Computed values

| Formula | Space group | Functional | Intrinsic resistivity at 300 K [micro-ohm cm] |
|---|---|---|---|
| AlGaHf₄C₂ | P-6m2, no. 187 | r2SCAN meta-GGA | 18.3 |
| Ir₂CsP₂ | I4/mmm, no. 139 | r2SCAN meta-GGA | 21.5 |